We ran r²SCAN on a Ga atom (bonded to 5 O; 3.53 Å from the defect) at an O vacancy holding one H (charge -1; as H on metal; the missing O was bonded to 1 Ga and 3 Zn; nearest metals Zn at 2.0 Å, Ga at 2.0 Å, In at 2.1 Å, Zn at 2.8 Å and Ga at 2.9 Å) in amorphous InGaZnO4 cooled from the melt at 3 K/ps (remark: not checked against measurements; a learned potential made the glass; metals trap two of the electrons, and in HSE06 such forms are almost never as stable as charge +1; without the cell's charged background, about 0.2 eV higher per unit of positive charge; with the core hole its sign may differ) and found that its initial-state Ga 1s binding-energy shift (relative to its element's mean in the defect-free film) is 0.19 eV and its initial-state Ga 1s binding-energy shift (relative to the same atom without the defect) is -0.13 eV.